Simulation summary

Formula	Theory	Remark	Result
V3B2(100)/LaTaO4(100) stack, lattice match 2	r2SCAN+rVV10	this method failed a lab check: work of separation	interface separation energy 2.28 J m-2
I41/amd Sn(110) on Pm-3m YZn(110)	r2SCAN+rVV10	-	interface separation energy 2.02 J m-2; smallest cross-interface atomic separation 2.75 Å; ΔΦ (Sn relative to YZn) 0.812 eV
AgCl(110)/SnO2(110) stack	r2SCAN+rVV10	-	interface separation energy 0.946 J m-2; smallest cross-interface atomic separation 2.13 Å; interface dipole 0.0408 eV
I4/mmm TiAl3(101) on R-3 CaMgC2O6(10-14)	r2SCAN+rVV10	this method failed a lab check: work of separation	interface separation energy 0.664 J m-2
Pt(111) in contact with LaAlO3(11−20)	r2SCAN+rVV10	this method failed a lab check: a work of adhesion's change between two substrates	work of interfacial separation per unit area 1.37 J m-2; metal–substrate work of adhesion W_a (not exceeding 2σ_metal) 1.37 J m-2; contact angle 110 deg
Im-3m Li(100) on Fm-3m HoS(100)	r2SCAN+rVV10	-	interface separation energy 0.854 J m-2; smallest cross-interface atomic separation 2.34 Å; ΔΦ (Li relative to HoS) 0.652 eV
ZnGeP2(110)/Ga2AsP(100) [zincblende (110)] stack	r2SCAN+rVV10	-	interface separation energy 1.99 J m-2; smallest cross-interface atomic separation 2.34 Å; interface dipole 0.152 eV
SmSF(001)/Si(100) stack	r2SCAN+rVV10	-	interface separation energy 1.13 J m-2; smallest cross-interface atomic separation 2.34 Å; interface dipole -0.385 eV